Calculated properties

Within Stillinger-Weber (force field), Cd₄S₃Se (space group P3m1, no. 156) is found to have a B0 of 59 GPa.
ScIn2GaN4 (space group Cm) (at 2.5 GPa) was studied in HSE, where its theoretical smallest valence-to-conduction band gap at the same k-point equals 2.177 eV.
Within PET-OMat-S (machine-learned potential), Sn₃Ge₃N₈ (space group R3, no. 146) is found to have a lowest zone-center optical phonon frequency (negative if imaginary) of 90.92 cm⁻¹.
Within CHGNet 0.3.0 (machine-learned potential), Ir2Co3 (space group Immm) (-0.75% biaxial strain in the (001) plane) is found to have a strain energy of 1.421 meV per atom and an average of the two in-plane principal stresses (tension taken as positive) of -2.569 GPa.
Within GGA-PBEsol, ScAlN2 (space group I41/amd) (+1.6% biaxial strain in the (001) plane) is found to have an atomic volume of 10.1 A^3/atom.
Within AM05, CuCo (space group P6̄m2, no. 187) is found to have an electronic density of states near the Fermi level (within about 0.2 eV) of 1.091 states/eV per atom, an avg. Fermi velocity vF of 2.977 10⁵ m/s, a near-EF spin polarization of -67.15 % and a largest local magnetic moment (spin contribution) of 1.565 μ_B.
In₂O₂Te (space group I4/mmm, no. 139) was studied in GGA-PBE, where its lowest zone-center optical phonon frequency (negative if imaginary) equals -54.15 cm⁻¹.
SiGe3O8 (space group C2) was studied in GGA-PBEsol, where its hole conductivity effective mass (directional harmonic mean) equals 2.728 m₀.